Computed values

r²SCAN+D3(BJ) run on Ba2La4Sb3O2 (I4/mmm, tetragonal), neutral O self-interstitial (O_i), 33 atoms per supercell, pure elements as reference finished: formation energy E_f = -4.1 eV
Stillinger-Weber (force field) run on Hg2Zn8S2Te5Se3 (C2, monoclinic) finished: speed of sound (shear waves, polycrystal) = 2.121 km s⁻¹, Debye temperature derived from elastic moduli = 239.2 K
r²SCAN+D3(BJ) run on Ga2Ge2O7 (C2/m, monoclinic), In incorporated on the Ge sublattice (In_Ge), 1/6 substitution finished: total spin magnetic moment of the cell = 1 μB, largest local spin magnetic moment μ_spin = 0.189 μB
WC run on Cd4Zn4S7Se (P3m1, trigonal), In incorporated on the Zn sublattice (In_Zn) (site 3 of 4), 1/12 substitution (remark: doubtful: it includes the strain energy of another functional's geometry) finished: substitution energy = 1.2 eV
SevenNet-l3i5 (machine-learned potential) run on TlHgInBr3Cl3 (P1) finished: average volume per atom = 35 Å^3/atom
DFT-r2SCAN run on HfAu5Zn4 (P4/mmm, tetragonal) finished: average volume per atom = 16 Å^3/atom
DFT-HSE06 run on NaAgC2 (P4/mmm), (110) surface, 10.5 Å film finished: computed lowest direct band-gap energy E_dir = 3.171 eV
PET-OMat-S+D3(BJ) (machine-learned potential) run on 2H-MoSSe (P63mc) finished: ΔHf = -0.8 eV per atom
PET-MAD-S 1.6+D3(BJ) (machine-learned potential) run on Be2Zn3SSe4 (Cm, monoclinic) (remark: without LO-TO splitting) finished: highest-frequency Γ mode without LO–TO splitting = 553 cm⁻¹
DD-RSH-CAM run on Li2MgMnF6 (R3), neutral Mg-on-Mn antisite, 40-atom cell finished: computed largest energy gap near the Fermi level = 10.99 eV, computed energy gap between occupied and unoccupied states = 10.99 eV, total spin magnetic moment of the cell = 15 μB, largest local spin magnetic moment μ_spin = 4.526 μB
DFT-PBEsol run on CaZnP(001) surface (C2/m, monoclinic), 12.5 Å thick film finished: E_surf = 0.5 J/m^2
DFT-r2SCAN run on CoPdNi2(11-20) surface (R3m, rhombohedral), 7.7 Å thick film finished: density of electronic states g(E) within roughly 0.2 eV on either side of the Fermi level = 0.915 states/eV per atom, spin polarization P close to the Fermi level = -68.69 %, largest local spin magnetic moment μ_spin = 2.196 μB
MS1 run on B8As3P5 (Cm, monoclinic) finished: average volume per atom = 12 Å^3/atom
HISS run on Cr3Si-type Nb3Rh, Au incorporated on the Rh sublattice (Au_Rh), doped with 12.5% gold finished: density of electronic states g(E) within roughly 0.4 eV on either side of the Fermi level = 0.608 states/eV per atom
DFT-HSE06 run on Mg4Sc5Au (P4/mmm, tetragonal), Mn incorporated on the Mg sublattice (Mn_Mg) (8-fold site), 1/16 substitution (remark: doubtful: it includes the strain energy of another functional's geometry) finished: substitution energy = 1.5 eV
PET-OMat-S (machine-learned potential) run on Mg7InSn2 (I4/mmm, tetragonal) finished: isotropic shear modulus μ (Hill approximation) = 16.11 GPa, E_Hill = 42.57 GPa, C11 = 69.57 GPa, C12 = 18.83 GPa, C13 = 31.78 GPa, C33 = 53.27 GPa
DFT-HSE06 run on SrCaMgAsSb(110) surface (Cmc21, orthorhombic), 8.7 Å thick film finished: average nearest-neighbor distance = 2.752 Å, film thickness t from the outermost nuclear positions = 7.840 Å, shortest interatomic distance d_min = 2.559 Å
DFT-r2SCAN run on ordered In0.6Ga0.4As (C2, monoclinic), Sn incorporated on the As sublattice (Sn_As) (site 2 of 3), 1/15 substitution finished: lattice parameter a = 13.30 Å, length of lattice vector b = 5.936 Å, c-axis lattice parameter = 9.418 Å, mean dopant-site bond length (CN = 4) = 2.705 Å, relative change in volume per atom = 1.641 %
optB88-vdW run on ordered Sc0.5Al0.5N(101) surface (P4/nmm, tetragonal), 11.5 Å thick film finished: computed band gap = 0.2 eV
EAM (force field) run on Ag4Cu2Ni3 (Cm, monoclinic) finished: speed of sound (shear waves, polycrystal) = 1.695 km s⁻¹, Debye temperature derived from elastic moduli = 234.5 K
r²SCAN+SOC run on Nb6C3N (R3, rhombohedral), B incorporated on the C sublattice (B_C) (site 1 of 3), 1/12 substitution finished: substitution energy = 0.5 eV
DFT-PBEsol run on Sr2Ca3LaTe6 (C2/m, monoclinic) finished: density of electronic states g(E) within roughly 0.4 eV on either side of the Fermi level = 0.277 states/eV per atom
DFT-HSE06 run on CsScTl2Cl6 (R3, rhombohedral), neutral Cl vacancy (V_Cl) (site 1 of 2), 30-site supercell finished: computed largest energy gap near the Fermi level = 4.013 eV, computed energy gap between occupied and unoccupied states = 0.481 eV, total spin magnetic moment of the cell = 1 μB, largest local spin magnetic moment μ_spin = 0.147 μB
optPBE-vdW run on ZrNbMn2 (P4/mmm, tetragonal) finished: magnetic moment per atom = 0.1 μB per atom
r²SCAN+rVV10 run on ordered MoS1.5Te0.5 (Pmm2, orthorhombic), neutral Mo vacancy (V_Mo) (site 4 of 4), 24-site supercell (remark: doubtful: the moment doesn't fit the electron count, so bands are partly filled on this k-mesh) finished: total spin magnetic moment of the cell = 2.845 μB, largest local spin magnetic moment μ_spin = 0.295 μB
DFT-HSE06 run on SrAg3Ga2 (P-1, triclinic), neutral Ga antisite on the Sr site (Ga_Sr), 24 atoms per supercell, pure elements as reference (remark: doubtful: it includes the strain energy of another functional's geometry) finished: formation energy E_f = 2.4 eV
DFT-r2SCAN run on 4H-Ag, substitutional Nb atom (Nb_Ag) (site 1 of 2), 1/36 substitution finished: lattice parameter a = 2.910 Å, c-axis lattice parameter = 9.459 Å, mean dopant-site bond length (CN = 12) = 2.896 Å, relative change in volume per atom = 0.127 %
PBEsol+DMFT run on CrCo8 (I4/mmm), Al substituting for Co (next to 11 Co and 1 Cr), 1 in 24 finished: largest long-lived d-shell local moment in the paramagnetic state = 1.127 μB, maximum equal-time d-shell moment = 2.475 μB
DFT-PBEsol run on Pt3AgCu8, (001) film, thickness ≈ 13 Å, indexed as {111} in the underlying cubic cell finished: computed band gap = 0.0 eV
DFT-PBEsol run on Hf3ZrC2Te2 (P3m1, trigonal), neutral Zr vacancy (V_Zr), 32 atoms per supercell, pure elements as reference finished: formation energy E_f = 4.2 eV
DFT (LDA) run on CuAl7 (P1), neutral Cu-on-Al antisite (next to 12 Al), 32-atom cell finished: density of electronic states g(E) within roughly 0.4 eV on either side of the Fermi level = 0.339 states/eV per atom
DFT-PBEsol run on Ti6MoCu(100) surface (I4/mmm, tetragonal), 8.6 Å thick film finished: work function = 4.1 eV